First-principles data

yttrium tin antimonide (Y5Sn2Sb2) [Cmce], tin-119 Mössbauer spectra | r2SCAN+rVV10 | tin isomer shift referenced to SnO2 or CaSnO3: 1.78 mm/s | ΔE_Q(Sn): -0.88 mm/s | electric field gradient (EFG) V_zz at tin nuclei: 10.6 ×10²¹ V/m² | quadrupole asymmetry parameter for tin: 0.14